First-principles data

Calculations on Ti₂FePd₉ (space group P4/mmm) (+1.5% shear, axes [001] and [100]) with r2SCAN yield a magnetic moment per atom of 0.38 μ_B/atom.
Calculations on Mn₃ZnGe₂ (space group P6/mmm) with WC yield a magnetic moment per atom of 0.75 μ_B/atom.
With r2SCAN, we obtain for Mn₄Pt₂LiCu (space group C222) a magnetic moment per atom of 0.01 μ_B/atom.
With PBEsol, we obtain for Ruddlesden–Popper Sr₃V₂O₇ a magnetic moment per atom of 0.01 μ_B/atom.
With r²SCAN0, we obtain for alpha-oxygen (O) (-1.5% equibiaxial strain in (100)) a magnetic moment per atom of 1.00 μ_B/atom.
With HSE06, we obtain for Sr2MnWO6 (space group P21/c) (remark: not the ground state) a magnetic moment per atom of 0.50 μ_B/atom.
With PBEsol, we obtain for MnFe₄Co₂Pd (space group P4₂/mmc) a magnetic moment per atom of 2.09 μ_B/atom.
Calculations on Cr₃IrN (space group Pm3̄m) with r2SCAN yield a magnetic moment per atom of 1.13 μ_B/atom.
Calculations on Pu4BiPb3 (space group Pm-3m) with PBEsol (remark: not the ground state) yield a magnetic moment per atom of 2.67 μ_B/atom.
Calculations on C₃₀H₁₆N₉ (space group P1̄) with r²SCAN+D3(BJ) yield a magnetic moment per atom of 0.02 μ_B/atom.
With GAM, we obtain for Fe6In2SnSb (space group P-6m2) (on the lattice of Pd6In2SnSb) a magnetic moment per atom of 1.64 μ_B/atom.
With GAM, we obtain for PbSrCrSnO₆ (space group F4̄3m) (lattice parameters set to BaSrCrSnO₆ values) a magnetic moment per atom of 0.20 μ_B/atom.
With HSE06, we obtain for Tl₂MnFCl₃ (space group Immm) (remark: not the ground state) a magnetic moment per atom of 0.71 μ_B/atom.
Calculations on CuCr₄AlSe₈ (space group F4̄3m) (+2% strain along [110], no Poisson relaxation) with PBEsol yield a magnetic moment per atom of 0.85 μ_B/atom.
Calculations on PtFe₁₅ (space group Pm3̄m) with PBEsol yield a magnetic moment per atom of 2.22 μ_B/atom.
Calculations on FeCo₂B₄ (space group Immm) with HSE06 yield a magnetic moment per atom of 0.56 μ_B/atom.
Calculations on Fe₅Co₂Ni (space group I4/mmm) (-1% equibiaxial strain in (001)) with PBEsol yield a magnetic moment per atom of 2.16 μ_B/atom.
With MVS, we obtain for TiMnFePt (space group Pmmm) (-1.2% uniaxial strain along [001]) (remark: doubtful) a magnetic moment per atom of 1.21 μ_B/atom.
With r2SCAN, we obtain for Na₃MoO₄ (space group I4̄2m) a magnetic moment per atom of 0.12 μ_B/atom.
With BEEF-vdW, we obtain for Fe₂Pt (space group P3̄m1) (at a pressure of 20 GPa) a magnetic moment per atom of 1.99 μ_B/atom.
With PBEsol, we obtain for cubic Mn₃B₇O₁₃Br boracite (120° magnetic order) a magnetic moment per atom of 0.00 μ_B/atom.
With LDA (VWN), we obtain for LiEuBi (space group P6₃/mmc) (lattice parameters set to LiBaBi values) a magnetic moment per atom of 2.33 μ_B/atom.
Experimentally, CoCr0.25Ga0.75 (alloy) at ambient pressure has a saturation moment per atom of 0.35 μB (0 K, quenched, bulk magnetic measurements). With HISS, we obtain for CrCo₄Ga₃ (space group P4/mmm) (at a pressure of 12 GPa) a magnetic moment per atom of 0.74 μ_B/atom.
Calculations on TaMnSe₅ (space group P2₁/m) (FM state) with rVV10 yield a magnetic moment per atom of 0.52 μ_B/atom.